DFT results

Formula	Space group	Theory	Remark	Result
Mn₅Co₂	R3̄m	r2SCAN	-	ΔEf -0.13 eV per atom
CsNaHfS₃	Cmcm	r²SCAN+rVV10	-	effective mass of electrons along the crystallographic c axis 0.30 m_e; electron effective mass along a 0.64 m_e; me*[010] 16 m_e
Y₅Rh₂Zn	I4/mcm	r2SCAN	-	G-modulus 20.3 GPa; Young modulus 55.1 GPa; Poisson ratio 0.35; ρ 6.05 g/cc; bulk modulus −V(∂P/∂V) 62.4 GPa; universal anisotropy index A^U 0.51
Cs₄Y₂O₄(O₂)	C2/m	r2SCAN	-	minimum O–O interatomic distance 1.50 Å; dNN(Y–O) 2.19 Å; dNN(Cs–O) 2.79 Å
Sr₅Cr₂N₆	C2/c	r2SCAN	-	calculated direct gap Eg^dir 0.23 eV
MgCu₇	Fm3̄m	r2SCAN	metallic, and in good metals electrons carry most of the heat	B/G ratio 2.89; vl 4.95 km/s; transverse acoustic velocity 2.41 km/s; mean sound speed 2.71 km/s; Debye temp. 351 K; minimum lattice thermal conductivity κ_min 1.0 W m-1 K-1
Ca3Ag2In9	Immm	r2SCAN	-	ε′(633 nm) -6.5; Im(ε) at 633 nm 28
rhombohedral BiI₃	-	r²SCAN+rVV10	-	splitting of the top two valence bands 0.00 eV
Rb2OsF6	P-3m1	r²SCAN shifted to the HSE06 gap	-	calculated offset of the absorption onset above the band gap 1.43 eV; photon energy at which the direct absorption coefficient reaches 10 μm⁻¹ 6.91 eV; direct optical absorption coefficient α at λ = 589 nm 0.00 per μm; limiting efficiency of a 0.5-micrometre-thick solar cell based on the direct absorption spectrum 1.2 %
Zr₃Pd₂PtIn₃	P6̄2m	r2SCAN	-	average Bader charge of Zr 1.62 e; average Bader charge of Pd -1.60 e; average Bader charge of Pt -1.64 e; average Bader charge of In -0.01 e
Sc₂Rh₅ZnB₂	P4/mbm	r2SCAN	-	G-modulus 90.3 GPa; Young modulus 236 GPa; Poisson ratio 0.31; ρ 8.78 g/cc; bulk modulus −V(∂P/∂V) 205 GPa; universal anisotropy index A^U 0.10
Zn3Ti2O7	Cmc21	r²SCAN shifted to the HSE06 gap	-	long-wavelength refractive index 2.25; ε∞ 5.05; index of refraction at 589 nm 2.33; long-wavelength birefringence 0.014; birefringence value (Δn) at λ = 589 nm 0.017; Abbe number 21
Mg₂ZnRuO₆	R3	r2SCAN	-	dNN(Ru–O) 1.88 Å; dNN(Zn–O) 1.96 Å; dNN(Mg–O) 2.00 Å
ScRu₆As₄	P6̄m2	r2SCAN	-	Fermi-level density of states 0.44 per eV per atom
Sc₄ZrIn₂	P1̄	r2SCAN	-	ΔEf -0.31 eV per atom
CdVO₃Cl	Pnma	r2SCAN	-	pressure derivative of the band gap 9.7 meV/GPa; calculated band gap volume deformation potential -0.39 eV; calculated volume deformation potential of the minimum direct band gap -0.55 eV; bulk modulus −V(∂P/∂V) 40.4 GPa